Computed values

Calculations on MgY2Sb2 in P4/mbm with PET-MAD-S 1.6 (machine-learned potential) yield a formation energy of -0.95 eV per atom.

With SevenNet-l3i5 (machine-learned potential), we obtain for triclinic La9Pd4Pt2 in P1 a shear modulus (Hill average) of 5.01 GPa, a Young's modulus (Hill average) of 14.52 GPa, a highest zone-centre vibration of the computed cell of 115.5 cm⁻¹, an energy of mixing from La3Pt2 and La3Pd2 in the R-3 structure of -2.190 meV/atom, a Poisson's ratio (Hill average) of 0.447 and a longitudinal speed of sound in a polycrystal of 2.554 km/s.

With GGA-PBEsol, we obtain for a monoclinic ordered Cs0.5Na1.5O(100) slab in C2/m (20.1-Å-thick slab) an electron affinity of 1.49 eV.

With GGA-PBE, we obtain for monoclinic ordered In0.5Ga1.5O3 in Cm a formation energy of -1.75 eV per atom.

With PBE+D4, we obtain for a rock-salt HRb(110) slab in Fm-3m (4.2-Å-thick slab) an electron affinity of 0.87 eV.

Calculations on Y substituting for Sr (12-fold site) in Ruddlesden–Popper Sr3Ti2O7 in I4/mmm (1 in 6) with GGA-PBE yield a substitution energy of -0.07 eV.

With rev-vdW-DF2, we obtain for a sheet of MnTiI6 in R3 (1 layer) an electron affinity of 5.32 eV.

Calculations on a hexagonal C3Ga3Sc(11-20) slab in P-6m2 (8.6-Å-thick slab) with DFT-LDA yield an ionization energy of 4.15 eV.

With PBE+D3, we obtain for trigonal AsGaInN in P3m1 (remark: doubtful: it includes the strain energy of another functional's geometry) a formation energy of 0.18 eV per atom.

Calculations on Ta4Co8Al3Ag in I4/mmm with GGA-PBE yield a formation energy of -0.25 eV per atom.

Calculations on a cubic AlCs3F6(110) slab (9.8-Å-thick slab) with DFT-LDA yield an ionization energy of 6.71 eV.

With HSE06@PBE, we obtain for a sheet of AsPS3 in P21/c (2 layers) an ionization energy of 6.28 eV.